[RPBE//rev-vdW-DF2] H2 adsorbed on Ru(0001) precovered with 3.1 Me-amd per nm², 1.59 nm² cell, Me-amd: N,N'-dimethylacetamidinate (remark: the same calculation in rev-vdW-DF2 missed its lab check on clean surfaces; an adsorbed state may be short-lived): surface binding energy of the adsorbate, E_b (negative if bound) = 0.04 eV
[optB86b-vdW] bilayer of α-In2Se3-type Ga2Te3 (fourfold side up) on α-In2Se3-type Ga2Te3 (fourfold side down) in AbBcA AcBbA stacking, stacking written from the bottom layer up, anion sites capitalized (remark: not checked against measurements; rough, as the gap is nearly or fully closed; a layer's own planes slip at some shifts, so it may keep its form only by symmetry; sensitive to the choice of valence shells): ΔE vs. AbBcA BaCcB stacking = 130.56 meV per unit cell, vdW gap d_vdW (atomic plane to atomic plane) = 4.063 Å
[CCSD(T)//ωB97X-D3(BJ)] the gas-phase dissociation TiCp(OMe) → Ti(OMe) + Cp (remark: not checked against measurements; a ground state's spin is unsure): ΔE_diss(0 K) = 4.90 eV
[HISS] α-aluminium oxide (R-3c, no. 167), tantalum dopant on an aluminum site, N↑ − N↓ equivalent to 0 μB at q = +2 and 1 μB at q = +1 (remark: the carrier changes its orbital on the way; such barriers missed their lab check, and real ones can be far lower): Marcus barrier height for electron trapping at the defect with charge +2 = 2.02 eV
[r²SCAN+rVV10//rev-vdW-DF2] H2* on Al/Ir-terminated IrAl(110) precovered with 11.7 H*/nm², surface cell area 1.02 nm² (remark: the same calculation in rev-vdW-DF2 missed its lab check on clean surfaces): surface binding energy of the adsorbate, E_b (negative if bound) = -0.06 eV
[rev-vdW-DF2] transition state for diffusion of B into the Ni-terminated δ-Ni2Si(100) surface, b < a < c, B coverage 1.9 nm⁻², linking the lowest-energy adsorption site and the lowest-energy site no deeper than 2.15 Å: perpendicular height of boron measured from the outermost atoms of the clean surface = -0.67 Å, shortest B–Ni distance = 1.86 Å, shortest B–Si distance = 2.02 Å, Bader charge on B = -0.29 e
[PBEsol on HSE06 geometries] 4H-carborundum, niobium dopant on a silicon site, 4H polytype, charge 0, spin 1/2, on the quasi-cubic site of Si, about C1 symmetry, nucleus: Nb with 4 C at 2.02 to 2.12 Å, part of the defect and with the most spin (remark: not checked against measurements; not fully relaxed): ⁹³Nb NQCC = -50.6 MHz
[HSE06-D3(BJ)//r²SCAN+rVV10] otherwise unpassivated Ge(001)-(2×1), reaction SiHCl2* → SiCl2* + H* (decomposition of an adsorbed fragment; the group's H moves to a surface Ge atom that is bonded to its site, and its Si atom bonds to a surface Ge atom that is bonded to its site) at neighbouring atoms of two dimers in one row (Ge-SiHCl2 and Ge-H), 2.56 nm² surface cell (remark: r2SCAN+rVV10 missed its lab check on barriers; the reference surface relaxed to a lower form): forward reaction barrier, E_a,fwd = 0.86 eV, reverse activation energy = 0.73 eV